With PET-OMat-S (machine-learned potential), we obtain for CaMg2Ag2 [I4/mmm] (+1% biaxial strain in the (100) plane) an energy relative to the unstrained structure of 0.205 meV/atom and an average in-plane normal stress (+ tensile, − compressive) of 0.106 GPa. With PET-OMat-S (machine-learned potential), we obtain for A15 Nb3Ge [Pm-3n] (-1.5% uniaxial strain along [001]) an energy relative to the unstrained structure of 2.471 meV/atom and a uniaxial stress (+ tensile, − compressive) of -3.038 GPa. Calculations on wurtzite indium monoarsenide [#186] (-0.8% uniaxial deformation along [0001]) with GFN1-xTB (tight binding) yield an energy relative to the unstrained structure of 0.405 meV/atom and a uniaxial stress (+ tensile, − compressive) of -0.546 GPa. With PBEsol, we obtain for BaSr$_{2}$ZnSi$_{2}$O$_{8}$ [#164] (-0.75% isotropic strain within the (11$\bar{2}$0) plane) an energy relative to the unstrained structure of 1.044 meV/atom and an average in-plane normal stress (+ tensile, − compressive) of -1.740 GPa. Calculations on V5Mo [P-3m1] (+2.4% biaxial strain in the (0001) plane) with HSE06 (remark: doubtful) yield an energy relative to the unstrained structure of 12.72 meV/atom. Calculations on Mg6SO3Se2 [P1] (+1% biaxial strain in the (100) plane) with r2SCAN yield an energy relative to the unstrained structure of 1.593 meV/atom and an average in-plane normal stress (+ tensile, − compressive) of 1.460 GPa. Calculations on zincblende gallium mononitride [#216] (+3% uniaxial deformation along [111]) with LDA yield an energy relative to the unstrained structure of 11.22 meV/atom and a uniaxial stress (+ tensile, − compressive) of 10.75 GPa. Calculations on Mg$_{2}$Pb$_{2}$SnS$_{5}$ [#160] (+2.4% strain along the [0001] axis, no transverse cell relaxation) with r2SCAN+rVV10+SOC yield an energy relative to the unstrained structure of 4.465 meV/atom and a uniaxial stress (+ tensile, − compressive) of 2.653 GPa. Calculations on AlBN$_{2}$ [#156] (-0.5% isotropic strain within the (0001) plane) with PBEsol yield an energy relative to the unstrained structure of 0.751 meV/atom and an average in-plane normal stress (+ tensile, − compressive) of -2.836 GPa. Calculations on AlB$_{2}$P$_{2}$As [#44] (-0.5% isotropic strain within the (100) plane) with PBEsol yield an energy relative to the unstrained structure of 0.735 meV/atom and an average in-plane normal stress (+ tensile, − compressive) of -1.529 GPa. With PET-OMat-S (machine-learned potential), we obtain for Ti3Si4C7 [R3m] (+2% biaxial strain in the (10-10) plane, other dimensions held) an energy relative to the unstrained structure of 12.42 meV/atom and an average in-plane normal stress (+ tensile, − compressive) of 8.158 GPa. With r2SCAN-L, we obtain for Al5P3As2 [R3m] (-2.4% biaxial strain in the (0001) plane) an energy relative to the unstrained structure of 15.46 meV/atom and an average in-plane normal stress (+ tensile, − compressive) of -4.850 GPa. With PBEsol, we obtain for Y$_{2}$C$_{3}$N$_{6}$ [#12] (+2.4% isotropic strain within the (001) plane) an energy relative to the unstrained structure of 7.180 meV/atom and an average in-plane normal stress (+ tensile, − compressive) of 3.687 GPa. Calculations on Ba3SrTa2O9 [P-3m1] (+1.2% biaxial strain in the (10-10) plane) with r2SCAN yield an energy relative to the unstrained structure of 2.548 meV/atom and an average in-plane normal stress (+ tensile, − compressive) of 2.151 GPa. With PBEsol, we obtain for CuIn$_{2}$AsSe$_{2}$ [#119] (+3% isotropic strain within the (001) plane) an energy relative to the unstrained structure of 8.649 meV/atom and an average in-plane normal stress (+ tensile, − compressive) of 1.808 GPa. With PET-OMat-S (machine-learned potential), we obtain for Pt2B [P63/mmc] (+2.25% biaxial strain in the (0001) plane, other dimensions held) an energy relative to the unstrained structure of 16.02 meV/atom and an average in-plane normal stress (+ tensile, − compressive) of 8.325 GPa. Calculations on ordered Si$_{0.5}$Ge$_{0.125}$Sn$_{0.375}$ [#3] (+2.4% uniaxial deformation along [001]) with GFN1-xTB (tight binding) yield an energy relative to the unstrained structure of 2.649 meV/atom and a uniaxial stress (+ tensile, − compressive) of 1.475 GPa. With r2SCAN, we obtain for α-trimagnesium diantimonide (+1.5% uniaxial deformation along [0001]) an energy relative to the unstrained structure of 1.430 meV/atom and a uniaxial stress (+ tensile, − compressive) of 1.170 GPa. Calculations on ordered In$_{0.2}$Al$_{0.8}$P [#44] (+4.5% shear deformation between [100] and [001]) with GFN1-xTB (tight binding) yield an energy relative to the unstrained structure of 6.307 meV/atom and a shear stress component of 2.003 GPa. Calculations on stannous selenide (SnSe) [#156] (-2.4% isotropic strain within the (0001) plane) with LDA (remark: doubtful: it relaxed to a cell whose proportions differ from the given one's by over 8%) yield an energy relative to the unstrained structure of 6.548 meV/atom and an average in-plane normal stress (+ tensile, − compressive) of -1.599 GPa. Calculations on alpha-silver gallate [#166] (-3% uniaxial deformation along [0001]) with PET-MAD-S 1.6 (machine-learned potential) yield an energy relative to the unstrained structure of 13.51 meV/atom and a uniaxial stress (+ tensile, − compressive) of -12.13 GPa. With PET-OMAD-S (machine-learned potential), we obtain for Mg$_{2}$Hg$_{5}$S$_{7}$ [#160] (+3% shear deformation between [0001] and [1$\bar{1}$00]) an energy relative to the unstrained structure of 0.894 meV/atom and a shear stress component of 0.394 GPa. With PET-OMat-S+D3(BJ) (machine-learned potential), we obtain for chalcopyrite ZnGeP2 [I-42d] (-1% biaxial strain in the (001) plane) an energy relative to the unstrained structure of 1.620 meV/atom and an average in-plane normal stress (+ tensile, − compressive) of -1.342 GPa. With MACE-MPA-0 (machine-learned potential), we obtain for Ti$_{3}$MoSi$_{2}$ [#42] (-1% uniaxial deformation along [010]) an energy relative to the unstrained structure of 1.006 meV/atom and a uniaxial stress (+ tensile, − compressive) of -2.187 GPa. With WC, we obtain for ilmenite zinc tin trioxide (+1.2% uniaxial deformation along [0001]) an energy relative to the unstrained structure of 0.834 meV/atom and a uniaxial stress (+ tensile, − compressive) of 1.929 GPa. Calculations on 4H hexagonal metallic silver (-1% isotropic strain within the (0001) plane) with HSE06 (remark: doubtful) yield an energy relative to the unstrained structure of 1.794 meV/atom. With optB88-vdW, we obtain for CsBi$_{2}$F$_{7}$ [#65] (+1.5% strain along the [001] axis, no transverse cell relaxation) an energy relative to the unstrained structure of 1.842 meV/atom and a uniaxial stress (+ tensile, − compressive) of 1.909 GPa. With r2SCAN, we obtain for ordered Mg$_{0.75}$Hg$_{0.25}$S [#215] (ε$_{biax}$ = +3% in the (110) plane, all other strains zero) an energy relative to the unstrained structure of 16.87 meV/atom and an average in-plane normal stress (+ tensile, − compressive) of 3.625 GPa. With rVV10, we obtain for alpha-germanium(II) selenide [#62] (ε$_{biax}$ = -1.5% in the (001) plane, all other strains zero) an energy relative to the unstrained structure of 2.639 meV/atom and an average in-plane normal stress (+ tensile, − compressive) of -1.181 GPa. With MACE-MPA-0 (machine-learned potential), we obtain for TiAu$_{2}$ [#139] (+2.4% strain along the [100] axis, no transverse cell relaxation) an energy relative to the unstrained structure of 6.149 meV/atom and a uniaxial stress (+ tensile, − compressive) of 4.354 GPa. Calculations on brownmillerite Sr$_{2}$In$_{2}$O$_{5}$ [#46] (-0.8% uniaxial deformation along [100]) with PBEsol yield an energy relative to the unstrained structure of 0.317 meV/atom and a uniaxial stress (+ tensile, − compressive) of -0.821 GPa. With SevenNet-l3i5+D3(BJ) (machine-learned potential), we obtain for Cd$_{2}$Zn$_{4}$SeS$_{5}$ [#1] (+2% uniaxial deformation along [001]) an energy relative to the unstrained structure of 1.672 meV/atom and a uniaxial stress (+ tensile, − compressive) of 1.250 GPa.